Simulation summary

- BaAlSb₂O₈ (space group P-3m1): DFT (PBEsol) volume 16.4 Å³ per atom
- Ti2GeC (space group R3m): DFT (r2SCAN) density 5.615 g/cm³, mean distance to the nearest neighbour 2.271 Å, lattice constant a 3.066 Å, lattice constant c 19.66 Å, mean distance from the Ge site to its 13 nearest neighbours 2.944 Å; vs experimental value: Ti2GeC (P63/mmc): density 5.68 g/cm³ (theoretical density from lattice parameters)
- ZrMoSe3Te (space group P3m1), at 4 GPa: DFT (LDA) density of states within about 0.2 eV of the Fermi level 0.628 states/eV per atom
- TiVMo₂N₂ (space group Imm2): DFT (PBEsol) volume 11.3 Å³ per atom
- Rb₂Mg₂SbBi (space group P4mm): DFT (PBEsol) elastic constant C13 12.26 GPa, elastic constant C33 29.68 GPa, elastic constant C44 9.32 GPa, Poisson's ratio (Hill average) 0.241, longitudinal speed of sound in a polycrystal 2.941 km/s, transverse speed of sound in a polycrystal 1.717 km/s
- Ca₂Se₃ (space group I4₁md): PET-OMat-S (machine-learned potential) formation energy -1.44 eV per atom
- Hf₂ZrVN₄ (space group Pmmm), on the lattice of Hf2ZrTiN4: DFT (PBEsol) density of states within about 0.2 eV of the Fermi level 0.446 states/eV per atom, spin polarisation near the Fermi level 19.61 %, largest spin moment on one atom 1.103 μB
- WPt₃In₂ (space group P4/mmm): hybrid DFT (HSE06) bulk modulus 199 GPa